First-principles data

compound & system & functional & remark & density of states at the Fermi level in cation plane 1 [per eV per cation] & density of states at the Fermi level in cation plane 2 [per eV per cation] & density of states at the Fermi level in cation plane 3 [per eV per cation] & density of states at the Fermi level in cation plane 4 [per eV per cation] & density of states at the Fermi level in cation plane 5 [per eV per cation] & density of states at the Fermi level in cation plane 6 [per eV per cation] \\
\hline
a shorted capacitor of wurtzite Al0.67Sc0.33N (0001) between Al(111) electrodes & 8 cation planes thick, ordered alloy with zigzag chains of the rarer cation, fcc Al strained to fit the film, abrupt single-domain model, with 1/3 N removed and 1/3 O added for each outermost cation at its top interface, polarized toward the top interface, planes counted from the interface that the polarization points away from & r2SCAN+rVV10 & not checked against measurements; an electrode reconstructed & 0.033 & 0.0047 & 0.00074 & 0.00019 & 0.00025 & 0.0015 \\
shorted Hf$_{0.5}$Zr$_{0.5}$O$_{2}$-based FeCAP (Pca21 phase, (001) orientation) with Mo(001) electrodes & 8 cation planes thick, ordered alloy, bcc Mo strained to fit the film, abrupt single-domain model, polarization counted from cubic fluorite, planes counted from the interface that the polarization points away from & r2SCAN+rVV10 & not checked against measurements; the electrode is strained by up to 5.6% & 0.11 & 0.0060 & 0.00039 & 3.4e-05 & 6e-05 & 0.00074 \\